First-principles data

Ca4Ag2AuBi (space group R-3m) by r²SCAN (remark: doubtful: the cell and its end members may not have kept one structure) → mixing enthalpy with respect to R-3m Ca4Ag3Bi and R-3m Ca4Au3Bi -0.331 meV atom⁻¹